Q: What does PBEsol give for TaTi2W3 (Amm2, orthorhombic)?
A: The transverse speed of sound in a polycrystal is 2.203 km/s and the elastic Debye temperature is 292.9 K.

Task: estimate the PBEsol result for MgBeSnPbP2As2 (P1).
Answer: volume 24 Å³/atom

Task: estimate the r²SCAN+D3(BJ) result for Al4Si4As3P (Cm).
Answer: hole mass (harmonic mean over directions) 0.264 m_e and energy of mixing from AlSiP and AlSiAs in the P3m1 structure 0.441 meV/atom

Task: estimate the HSE12 result for Cd2Mg2SSe3 (P3m1, trigonal).
Answer: theoretical band gap 2.6 eV

Q: What does r2SCAN give for Al2PdY (Cmcm, orthorhombic)?
A: The density of states within about 0.2 eV of the Fermi level is 0.415 states/eV per atom.

Task: estimate the PBEsol result for BiFS (P63mc, hexagonal).
Answer: formation energy -1.3 eV/atom

Q: What does DD-RSH-CAM give for Na2Te (P4/nmm)?
A: The theoretical band gap is 2.8 eV.

Task: estimate the HSE06 result for InLa (Imma, orthorhombic).
Answer: theoretical band gap 0.0 eV

Task: estimate the PET-OMAD-S (machine-learned potential) result for Pb2ZnSnS4 (Pmm2).
Answer: formation energy -0.5 eV/atom

Task: estimate the HSE06 result for Al2InN3 (P3m1, trigonal) (+0.75% biaxial strain in the (10-10) plane).
Answer: theoretical band gap 2.1 eV

Task: estimate the r2SCAN result for AuNiZr2 (P4mm, tetragonal).
Answer: density of states within about 0.2 eV of the Fermi level 0.620 states/eV per atom, mean Fermi velocity 4.019 10⁵ m/s, Drude plasma energy (mean over directions) 4.161 eV, Drude plasma energy (in the basal plane) 4.195 eV, Drude plasma energy (along c) 4.092 eV and resistivity times mean free path, ρλ (mean over directions) 13.46 10⁻¹⁶ Ω m²

Task: estimate the SevenNet-0+D3(BJ) (machine-learned potential) result for H3IO (R3m, rhombohedral) (on the lattice of H3OBr) (remark: without LO-TO splitting).
Answer: highest zone-center phonon frequency 2850 cm-1

Task: estimate the PBEsol result for Cl6IrK2Li (I4/m, tetragonal) (on the lattice of Rb2LiIrCl6) (remark: without LO-TO splitting).
Answer: highest zone-center phonon frequency 330 cm-1

Q: What does r2SCAN give for Cd3Se3TeZn (Cm, monoclinic) (+0.75% uniaxial strain along [100])?
A: The volume is 29 Å³/atom.

Q: What does r2SCAN give for BBr2Cd2O3Rb (R32, rhombohedral)?
A: The formation energy is -1.8 eV/atom.

Task: estimate the PBEsol result for Cd2Y6Ga3Si (I4mm).
Answer: formation energy -0.5 eV/atom

Q: What does vdW-DF2 give for IrMo2 (I4/mmm, tetragonal)?
A: The formation energy is -0.1 eV/atom.

Task: estimate the PBEsol result for BaHHgSb (P4/nmm, tetragonal).
Answer: lowest optical phonon at the zone centre (negative if imaginary) 39.93 cm⁻¹

Task: estimate the PET-OMat-S (machine-learned potential) result for Al5As2P3 (R3m, rhombohedral).
Answer: bulk modulus 76 GPa

Task: estimate the LDA result for Ge2Si4Ta3 (C222, orthorhombic) (remark: doubtful: it includes the strain energy of another functional's geometry).
Answer: formation energy -0.5 eV/atom

In the lab, unstrained Ag (phase not stated) shows a band gap of 0 eV (a metal, no gap).
Q: What does v2-sregTM give for hcp Ag (P63/mmc, hexagonal) (-2% biaxial strain in the (11-20) plane)?
A: The theoretical band gap is 0.0 eV.

Task: estimate the HSE06 result for AsCd2ClI2Mg (Pm, monoclinic).
Answer: volume 35 Å³/atom

Q: What does SevenNet-l3i5 (machine-learned potential) give for As2BrClSr4 (P2/m, monoclinic)?
A: The formation energy is -1.7 eV/atom.

Task: estimate the WC result for FeSi-type RuSi (+2.25% biaxial strain in the (001) plane).
Answer: energy relative to the unstrained cell 11.14 meV/atom and mean in-plane stress, positive in tension 6.187 GPa